transition-state theory on rev-vdW-DF2//r²SCAN+rVV10 (no better than guessing on published processes) gives the initial uptake of HfI4 after the inhibitor trimethoxy(propyl)silane (100 Pa; a layer with a one-molecule gap in each cell wherever it stays) on bare W(110) surface relative to amorphous SiO2 with 4.1 OH nm⁻² (precursor pressure of 10 Pa) (remark: this method missed its lab check on sticking probabilities; first steps on ideal surfaces, not a film's selectivity; one patch of a glass that a learned potential made; the reference surface relaxed to a lower form; the slab has a lower form; this approach missed its lab check on selectivity) a log10 uptake rate on W(110) minus log10 uptake rate on SiO2 at 150 °C of 0.0.